Calculated properties

alpha-quartz SiO2 (P3221), substitutional Sn impurity at the Si site neighboring H in an interstitial position, M_tot = 1 μ_B at q = 0, M_tot = 0 μ_B at q = -1 by HSE06 hybrid DFT (remark: it has rearranged away from the named sites) => transition level above valence band (0/-1) 4.42 eV, transition level below conduction band (0/-1) 3.40 eV
a Ga vacancy near the interface of SiO2 on the polar faces of GaN, 3.3 Å into the GaN from interface 1, the Ga face, (0001), of GaN against SiO2, at a site bonded to 4 N by HSE06 hybrid DFT (remark: one site in one model; the defect moves or rebonds away from this site) => net spin moment (charge state +3) 0.00 μB, shortest distance across the vacancy, N-N (charge state +3) 1.11 Å
monoclinic HfO2 (P21/c), Mg on Hf's site next to Ta on Hf's site, charge 0, spin 1/2, about C1 symmetry, nucleus: O with 3 Hf at 2.03 to 2.15 Å, 2.81 Å from the atom with the most spin by HSE06 hybrid DFT (remark: this charge is never the stable one) => isotropic ¹⁷O hyperfine coupling a -6.70 MHz, axial ¹⁷O hyperfine coupling b (A∥ = a + 2b) -6.58 MHz, quadrupole coupling eQVzz/h of ¹⁷O -1.10 MHz, field-gradient asymmetry η 0.50, net spin on the atom (in its Voronoi cell) 0.036 electrons, net s spin on the atom (in its PAW sphere) 0.001 electrons
GaF3(01-12) with a single GaF3 unit added, ligand transfer F* + SiCl4 → Cl* + SiFCl3, which hands Cl to the added Ga atom (originally bonded to 6 F), 2.01 nm² slab cell by HSE06-D3(BJ)//r²SCAN+rVV10 (remark: not checked against measurements) => adsorption energy before reaction (negative if bound) -0.62 eV, reaction energy (from the separated reactants to the adsorbed products, before desorption) -0.26 eV, reaction energy (from the separated reactants to the separated products, in the surface's lowest form found) -0.85 eV
amorphous In-Ga-Zn oxide (In:Ga:Zn = 1:2:1), In atom (with a share of the trapped electrons; neighbours O at 2.12, 2.15, 2.18 and 2.44 Å; nearest metal In at 2.84 Å; 4.49 Å from the defect) at interstitial H (charge -1; as a hydroxyl; nearest metals Ga at 2.3 Å, Ga at 2.3 Å, Zn at 2.8 Å, Zn at 3.0 Å and In at 3.0 Å) by r²SCAN ΔSCF (remark: not checked against measurements; a learned potential made the glass; metals trap two of the electrons, and in HSE06 such forms are almost never as stable as charge +1; includes a lasting rearrangement of the glass; without the cell's charged background, about 0.2 eV higher per unit of positive charge) => core-level In 3d binding-energy shift (relative to its element's mean in the defect-free film) -0.28 eV
interstitial H near the interface of Al2O3 on Al0.25Ga0.75N(0001), 4.8 Å into the amorphous Al2O3 from interface 1, the Ga face, (0001), of Al0.25Ga0.75N against Al2O3, bonded to 1 O at charge +1, bonded to 1 Al at charge -1 by HSE06 hybrid DFT (remark: one site in one model; this method missed its lab check; includes rebonding) => mass-weighted displacement ΔQ between the charge states (+1/-1) 8.7 amu^½ Å
gaseous HOI, name: hypoiodous acid by binary-encounter-Bethe (BEB) theory on G0W0 levels//ωB97X-D3(BJ) (remark: this method missed its lab check) => peak total electron-impact ionization cross section 7.12 Å²
interstitial F in a non-crystalline In-Ga-Zn mixed oxide (In:Ga:Zn = 1:1:4 by moles of metal), EF at the CBM, referenced to ½F2 by HSE06 (relaxed in HSE06) (remark: a learned potential made the glass; not checked against measurements) => standard deviation over sites of the formation energy (charge -1) 0.23 eV
β-Ga2O3 (C2/m), substitutional Ca impurity at the Ga site neighboring H in an interstitial position, charge +1, spin 1/2, on the Ga site with 6 O at a mean 2.00 Å, about C1 symmetry, nucleus: Ga with 6 O at 1.94 to 2.07 Å, 2.07 Å from the atom with the most spin by r²SCAN on HSE06 geometries (remark: the isotropic part lacks core polarization; in a test radical the isotropic part was over 25% off the all-electron value) => isotropic ⁶⁹Ga hyperfine coupling a -43.4 MHz, axial ⁶⁹Ga hyperfine coupling b (A∥ = a + 2b) -0.57 MHz
Ir(acac)3 adsorbed on Ir(111) precovered with 3.7 CO per nm², 1.61 nm² cell, acac: acetylacetonate by rev-vdW-DF2 (remark: this method missed its lab check on clean surfaces) => adsorption energy (negative if bound) -1.60 eV, change in adsorption energy from the clean surface (positive if weaker) 0.62 eV
(111)-oriented CoSi2 with a bare surface ending in the atomic planes Si, Co, Si, surface Si atom (bonded to 3 Co and Si, and to O of the adsorbate; 0.6 Å above the adsorbate-free surface's top heavy atom) beside intact adsorbed RuO4, coverage 0.91 × 10¹⁴ cm⁻² by RPBE ΔSCF on r²SCAN+rVV10 geometries (remark: its lab check passed, but had no case like this; partly dissociated, with a bond stretched by over 18%; may be in another magnetic state; at best metastable, as a reacted form is lower; a bond of the surface opens) => core-level Si 2p3/2 binding energy (from the Fermi level, calibrated to one measured line) 99.13 eV, core-level Si 2p3/2 binding-energy shift (relative to the substrate's own line) -0.37 eV
gas-phase dissociative ionization e⁻ + Sc(NEtMe)2(OH) → Sc(NEtMe)2 + OH⁺ + 2 e⁻ by ωB97M-V//ωB97X-D3(BJ) (remark: not checked against measurements) => thermochemical threshold energy at 0 K 18.56 eV
dissociation HCOOH* → HCOO* + H* on the Mo(110) surface precovered with 1.1 toluene molecules per nm², slab cell with a surface area of 1.75 nm² by harmonic transition-state theory on optB88-vdW//rev-vdW-DF2 (remark: the same calculation in rev-vdW-DF2 missed its lab check on clean surfaces' barriers) => log10 of the forward rate constant in s⁻¹ (200 °C) 8.3, log10 of the forward rate constant in s⁻¹ (300 °C) 9.2, log10 of the forward rate constant in s⁻¹ (400 °C) 9.8, log10 of the backward rate constant in s⁻¹ (300 °C, per site at unit coverages) -2.2
Al substituting for Si at the coincidence interface of Pnma NiSi(010) with two sheets of graphene, one solute atom per 1.13 nm², matched at 4:21 surface cells, rotated by 12.6°, graphene strained by 2.4% and 1% by r²SCAN+rVV10 (remark: not checked against measurements; an idealized interface, with no sites tried inside the graphene) => free-surface segregation energy from a substitutional site in bulk NiSi (negative if bound) (solute on the NiSi fracture surface) -0.39 eV
amorphous phase of As2Se3, reaction As-As + HCl → As-Cl + H-As of one molecule with one As-As bond, lowest value found among bonds of this type by rev-vdW-DF2 on r²SCAN+rVV10 geometries (remark: barely checked against measurements; a learned potential made the glass; probably about 0.2 eV too low, to judge by coupled cluster on molecules; a higher saddle may lie on the way) => transition-state energy (relative to the free gas and the empty glass) 0.40 eV
Pca2₁ ZrO2 with Sr on 3.12% and Nb on 6.25% of the cation sites, zero stress, one Zr29Nb2SrO64 SQS supercell, coherent switching path through the t-phase by HSE06 on r²SCAN+rVV10 geometries => calculated band gap (at the transition state) 4.8 eV
amorphous indium gallium zinc oxide with an atomic ratio of In:Ga:Zn = 2:3:1, O atom (bonded to 1 In and 2 Ga; 3.34 Å from the defect) at interstitial H (charge -1; as H on metal; nearest metals In at 1.7 Å, Zn at 2.7 Å, Zn at 2.9 Å, Ga at 3.3 Å and Ga at 3.8 Å) by r2SCAN meta-GGA (remark: not checked against measurements; a learned potential made the glass; usually not the lowest form at this charge; includes a lasting rearrangement of the glass; without the cell's charged background, about 0.2 eV higher per unit of positive charge; with the core hole its sign may differ) => initial-state O 1s binding-energy shift (relative to its element's mean in the defect-free film) -0.41 eV, initial-state O 1s binding-energy shift (relative to the same atom without the defect) 0.20 eV
one Zr atom on free-standing monolayer 1H-MoSe2 with one Se vacancy in the upper face by r²SCAN+rVV10 (remark: this method missed its lab check) => binding energy (at its deepest site, against the free atom, positive if bound) 6.69 eV, energy relative to bulk Zr (at its deepest site) -0.74 eV, energy relative to an adatom on the pristine sheet (at its deepest site) -4.32 eV
the reaction Al(C2H5)3* → Al(C2H5)2* + C2H5* on Al/Ir-terminated IrAl(110) precovered with 3.9 C2H5 per nm², 1.02 nm² cell by RPBE//rev-vdW-DF2 (remark: an adsorbed state may be short-lived; it may split as it lands; the reactant is unbound in this method, so this means little) => activation barrier from the adsorbed reactant 0.32 eV
3C-SiC, substitutional vanadium impurity at the Si site, most stable geometry for each charge state by HSE06 hybrid DFT (remark: not checked against measurements) => relaxation volume (charge +1, Fermi level at the valence band top) 1.7 Å³, relaxation volume (charge +1, Fermi level at the conduction band bottom) 1.3 Å³, slope of the formation energy with tensile biaxial strain in the (001) plane (charge +1, Fermi level at the valence band top) -33 meV/%, slope of the formation energy with tensile strain under uniaxial stress along [110] (charge +1, Fermi level at the valence band top) -18 meV/%
rutile TiO2, substitutional Cr impurity at the Ti site, M_tot = 1 μ_B at q = +1, M_tot = 2 μ_B at q = 0 by r2SCAN meta-GGA (remark: depends on the cell's size; from an extrapolated curve; such values missed their lab check) => relaxation energy (charge +1, from the geometry of charge 0) 0.85 eV, Huang Rhys factor (charge +1, from the geometry of charge 0) 23
gas-phase formation of Cu(SiHCl2) and HI from CuI and SiH2Cl2 by silylation by PBE0-D3(BJ)//ωB97X-D3(BJ) (remark: not checked against measurements; the saddle lies below the separated products) => activation enthalpy at 298 K (from separated reactants, singlet path) 61.2 kJ/mol
hydroxylated α-Al2O3(0001) slab carrying 15.3 bridging OH groups per square nanometer of surface, O atom (in C4H10AlO3; bonded to O and C; accepting an H bond from O) of the adsorbed product of the step O-AlEt2* + O3 → O-AlEt(CH2CH2-OOOH)* (earlier: AlEt3 monomer binds at O-H and loses Et as C2H6), coverage 0.73 × 10¹⁴ cm⁻² by r²SCAN on r²SCAN+rVV10 geometries (remark: the product may have lower forms) => Bader charge of O (ground state) -0.57 e
an isolated pair of neutral La and Pb atoms, lowest electronic state found, head-on collision, by centre-of-mass energy by scalar-relativistic PBE0 (remark: not checked against measurements; lacks spin-orbit coupling, which matters here) => distance of closest approach (at 1 eV) 2.252 Å, distance of closest approach (at 3 eV) 2.140 Å, distance of closest approach (at 10 eV) 1.924 Å, distance of closest approach (at 30 eV) 1.659 Å, distance of closest approach (at 100 eV) 1.332 Å
clean Ta(110), ordered monolayer of the alcohol C8H18O (R-OH → RO* + ½ H2, R = octyl), molecules packed at 3.72 per nm², 2 to a cell by optB88-vdW on rev-vdW-DF2 geometries (remark: this kind of calculation missed its lab check; such changes were mostly too negative; noisy by about 0.05 eV) => change in work function on coating -2.02 eV
bare Nb(110), ordered monolayer of the phosphonic acid C4H11O3P (R-PO(OH)2 → RPO3H* + ½ H2, R = butyl), 5.21 molecules per nm², 2 per cell by BEEF-vdW on rev-vdW-DF2 geometries (remark: not checked against measurements) => reaction energy per molecule (from the uncoated surface and the gas, negative if favourable) -2.60 eV, work function of the uncoated surface 4.68 eV
V_O filled by two H in low-density amorphous InGaZnO4 (mass density 5.53 g/cm³), mean value over the sites by r²SCAN + transition-state theory (remark: a learned potential made the glass; not checked against measurements) => log10 of the lowest-barrier hop's rate per second (charge 0, H moves among the metals, at 100 °C) 1.0
ordered Hf0.5Zr0.5O2 (Pc), substitutional Ta impurity at the Hf site neighboring H in an interstitial position, polar orthorhombic phase, Hf and Zr in alternate (001) planes, charge -1, spin 1/2, about C1 symmetry, nucleus: Ta with 1 H at 1.82 Å and 7 O at 2.01 to 2.75 Å, part of the defect and with the most spin by HSE06 hybrid DFT (remark: transition-metal guests' couplings missed their lab check; much of the isotropic part may be the PAW potential's error; the PAW potential made test molecules' isotropic parts too large; the orbital term is left out, and may be large; the isotropic part lacks core polarization; in a test radical the isotropic part was over 25% off the all-electron value) => isotropic ¹⁸¹Ta hyperfine coupling a -333 MHz
pristine C54 TiSi2(001), N atom (in C2H6N; bonded to 2 C, and to Ti of the surface) of reacted ZrCp(NMe2)3 (split into C9H17N2Zr (on Si and Ti) and C2H6N (on Ti)), coverage 0.64 × 10¹⁴ cm⁻² by r²SCAN on r²SCAN+rVV10 geometries (remark: the thin slab distorts; the surface is metastable, as it has a lower form; other products may be lower) => Bader charge of N (ground state) -1.26 e, Bader charge of N (with the core hole, counting its charge) -1.21 e, adsorbate's gain of Bader electrons with the core hole (which overstates the charge transfer) 0.63
bare, unpassivated (10-10) GaN, surface Ga atom (bonded to 3 N, and to C of the adsorbate; level with the adsorbate-free surface's top heavy atom; one of 2 alike) beside intact adsorbed MgCp2, coverage 1.01 × 10¹⁴ cm⁻² by HSE06 ΔSCF on r²SCAN+rVV10 geometries (remark: its lab check passed, but had no case like this; partly dissociated, with a bond stretched by over 18%) => core-level Ga 2p3/2 binding-energy shift (relative to the substrate's own line) 0.19 eV
manganese diffusion along the (10-12)[1-210] symmetric tilt grain boundary in hexagonal close-packed ruthenium by DFT (PBEsol) (remark: the same calculation in r2SCAN missed its lab check; may depend on the cell's width) => migration barrier of the Mn interstitial or interstitialcy (along [10-1-1]) 2.88 eV
amorphous indium gallium zinc oxide with an atomic ratio of In:Ga:Zn = 3:2:1, Ga atom (bonded to 5 O; 3.16 Å from the defect) at an O vacancy (charge 0; the missing O was bonded to 1 In, 1 Ga and 2 Zn; nearest metals Ga at 1.7 Å, Zn at 2.0 Å, In at 2.4 Å, Zn at 2.5 Å and Ga at 3.2 Å) by r2SCAN meta-GGA (remark: such values missed their lab check; a learned potential made the glass; the sign means little, as η is near 1) => quadrupole coupling C_Q of ⁷¹Ga 13.4 MHz, field-gradient asymmetry η 0.95